Calculated properties

* IrFeCaP2 (space group I-4m2, #119), neutral P-on-Fe antisite defect, 25-atom supercell, referenced to the pure elements: DFT-PBEsol formation energy 2.65 eV
* Pb2STe (11-20) (space group R3m, #160), 10.6 Å thick film: HISS (remark: doubtful: it includes the strain energy of another functional's geometry) E_surf 0.25 J/m²
* NiRh2Ge (110) (space group Fm-3m, #225), 4.2 Å thick film: HISS (remark: doubtful: it includes the strain energy of another functional's geometry) E_surf 1.30 J/m²
* Mg2Fe3P (space group R-3m), neutral Mg-on-Fe antisite, 24-atom cell: DFT-r2SCAN (remark: not the ground state) near-Fermi-level density of states (DOS, window half-width ≈ 0.4 eV) 0.601 states/eV per atom, spin polarisation in the vicinity of the Fermi level -34.05 %, net magnetic moment of the simulation cell (spin only) 22.53 μ_B, max. atomic spin moment ms 2.444 μ_B
* GdAl3C3 (space group P63/mmc): DFT-PBEsol a-axis lattice constant 3.425 Å, length of lattice vector c 17.28 Å
* Ru2SrO6 (10-11) (space group P-31m, #162), 6.8 Å thick film: DFT-PBEsol E_surf 0.70 J/m²
* TiZrHfS6 (space group Cm, #8), two-dimensional crystal, 1-layer-thick film: optB88-vdW (remark: doubtful: it includes the strain energy of another functional's geometry) formation enthalpy -1.64 eV atom⁻¹
* Al2CuNb (space group P4/mmm, #123), substitutional Co impurity at the Cu site, site fraction 1/8: DFT-r2SCAN a-axis lattice constant 3.952 Å, length of lattice vector c 3.776 Å, ⟨d⟩ from the doped site to its 12 NNs 2.739 Å, volume change per atom -0.123 %
* Pt4Ti3Si4 (space group C2/m, #12): optPBE-vdW near-Fermi-level density of states (DOS, window half-width ≈ 0.4 eV) 0.551 states/eV per atom
* orthorhombic bismuth fluoride: DFT-HSE06 calculated direct gap Eg,dir 6.000 eV
* Zn2NiCo (space group Fm-3m, #225), substitutional Li impurity at the Ni site, site fraction 1/8: DFT-r2SCAN near-Fermi-level density of states (DOS, window half-width ≈ 0.4 eV) 0.652 states/eV per atom
* Y2Hf2N3 (space group C2/m), (001) surface, 10.9 Å film: r2SCAN+SOC calculated band-gap energy 0.00 eV